DFT results

| Compound | System | Theory | Remark | Result |
|---|---|---|---|---|
| P21/c monoclinic phase of ZrO2 with Er dopants at 6.25% of cation sites and charge-neutralizing O vacancies at 1.56% of sites | epitaxially strained to the (001) plane of the polar phase at 0% biaxial strain, in its own lowest-energy orientation, single Zr30Er2O63 SQS | r2SCAN+rVV10 | - | volume per cation site 35.16 Å³; mean in-plane stress (positive if tensile) -1.2 GPa |
| layered hexagonal phase of ZnO with a magnesium cation fraction of 58.3%, constrained to stay flat | relaxed lattice parameters and positions (zero stress), one Mg28Zn20O48 SQS, no configurational averaging | r2SCAN+rVV10 | - | volume per cation site 22.07 Å³; c/a ratio 1.232 |
| rock salt GaN with Sc on 58.3% of the cation sites | stress-free, one quasi-random Sc28Ga20N48 cell | r2SCAN+rVV10 | - | volume per cation site 21.09 Å³ |
| polar orthorhombic (Pca21) ZrO2 with La on 3.12% of the cation sites, Al on 3.12% of the cation sites and compensating vacancies on 1.56% of the O sites | stress-free, one quasi-random Zr30LaAlO63 cell, uniform polarization reversal through the tetragonal structure | r2SCAN+rVV10 | - | volume per cation site (at the transition state) 34.21 Å³; calculated band gap (at the transition state) 3.99 eV |
| antipolar orthorhombic (Pbca) Hf0.5Zr0.5O2 with Y on 3.12% of the cation sites, Ga on 3.12% of the cation sites and compensating vacancies on 1.56% of the O sites | stress-free, one quasi-random Hf15Zr15YGaO63 cell | r2SCAN+rVV10 | - | volume per cation site 33.35 Å³ |
| Ga,Ta:HfO2, orthorhombic Pbcn, 12.5% Ga + 12.5% Ta on cation sites | relaxed lattice parameters and positions (zero stress), one Hf24Ga4Ta4O64 SQS, no configurational averaging | r2SCAN+rVV10 | - | volume per cation site 35.28 Å³ |
| Pca2₁ Hf0.5Zr0.5O2 with La on 3.12% and Ta on 3.12% of the cation sites | fully relaxed at zero stress, one Hf15Zr15LaTaO64 special quasirandom structure, uniform switching path that exchanges the polar and spacer layers | r2SCAN+rVV10 | another path to the same state is lower | volume per cation site (at the transition state) 36.03 Å³; calculated band gap (at the transition state) 4.60 eV |
| polar orthorhombic (Pca21) Hf0.5Zr0.5O2 with Sc on 6.25% of the cation sites and F on 3.12% of the anion sites | relaxed lattice parameters and positions (zero stress), one Hf15Zr15Sc2O62F2 SQS, no configurational averaging | r2SCAN+rVV10 | - | volume per cation site 33.49 Å³; mean polar displacement of the anions from their fluorite sites 0.285 Å |
| Yb-doped zinc-blende GaN (33.3% of cations replaced) | relaxed lattice parameters and positions (zero stress), one Ga32Yb16N48 SQS, no configurational averaging | r2SCAN+rVV10 | - | volume per cation site 26.00 Å³ |
| polar orthorhombic (Pca21) HfO2 with Ti on 6.25% of the cation sites | (111) film at +2% biaxial strain, one quasi-random Hf30Ti2O64 cell, uniform polarization reversal with the polar and spacer layers swapping roles | r2SCAN+rVV10 | - | volume per cation site (at the transition state) 34.92 Å³; calculated band gap (at the transition state) 3.79 eV |
| AlN (wurtzite), Hf content 6.25% of cation sites, compensating cation vacancies 2.08% of cation sites | film orientation (0001), -2% biaxial strain, Al44Hf3N48 simulation cell, one quasi-random structure | r2SCAN+rVV10 | - | volume per cation site 20.72 Å³; c/a ratio 1.645; mean internal parameter u 0.3797; mean in-plane stress (positive if tensile) -9.4 GPa |
| B-substituted wurtzite AlN (2.08% cation-site substitution) | relaxed lattice parameters and positions (zero stress), one Al47BN48 SQS, no configurational averaging | r2SCAN+rVV10 | - | volume per cation site 20.53 Å³; c/a ratio 1.602; mean internal parameter u 0.3816 |
| GaN in the NaCl (B1) structure containing 12.5% magnesium and 12.5% titanium on the metal sites | relaxed lattice parameters and positions (zero stress), one Ga36Mg6Ti6N48 SQS, no configurational averaging | r2SCAN+rVV10 | - | volume per cation site 18.92 Å³ |
| layered hexagonal phase of Al0.67Sc0.33N with a boron cation fraction of 16.7%, constrained to stay flat | film constrained in plane to the (0001) net of the wurtzite phase, equibiaxial strain +1%, alloy modeled by one Al24Sc16B8N48 SQS | r2SCAN+rVV10 | - | volume per cation site 21.45 Å³; c/a ratio 1.443; mean in-plane stress (positive if tensile) -4.7 GPa |
| Pca2₁ ZrO2 with In on 12.5% and Ta on 12.5% of the cation sites | zero pressure, single Zr24In4Ta4O64 SQS realization, uniform (no nucleation or domain walls) switching through the tetragonal phase | r2SCAN+rVV10 | - | volume per cation site (at the transition state) 33.94 Å³; calculated band gap (at the transition state) 4.17 eV |
| layered hexagonal phase of GaN with an yttrium cation fraction of 16.7%, constrained to stay flat | relaxed lattice parameters and positions (zero stress), one Ga40Y8N48 SQS, no configurational averaging | r2SCAN+rVV10 | - | volume per cation site 24.01 Å³; c/a ratio 1.387 |